crystal  system  theory  remark  co-adsorption energy of both molecules before reaction (negative if bound) [eV]  reaction energy (from the separated reactants to the separated products) [eV]  reaction energy (from the separated reactants to the adsorbed products, before desorption) [eV]  desorption energy of both gaseous products [eV]
amorphous SiO₂ with 1.4 × 10¹⁴ free OH groups/cm²  etch step (*O)3Si(OH) + HF(g) + H2O(g) → (*O)3SiF + H2O(g) + H2O(g) (HF replacing OH, with H2O as the proton's relay), at the Si that starts bonded to O at 1.62, O at 1.63, O at 1.65 and O at 1.66 Å, whose 1.62 Å bond breaks, 1.45 nm² cell  r2SCAN+rVV10  not checked against measurements; one patch of a glass that a learned potential made; one site of one small amorphous model; the surface is metastable, as it has a lower form  -1.34  -0.40  -1.20  0.80
β-Si₃N₄(0001) with 6.0 Si-H and 6.0 NH per nm²  etch step (*N)2(*NH)SiH + HF(g) + HF(g) → (*N)2(*NH)SiF + HF(g) + H2(g) (HF replacing H, with a second HF as the proton's relay), 1.50 nm² cell  RPBE//r2SCAN+rVV10  not checked against measurements  -0.53  -1.31  -1.41  0.10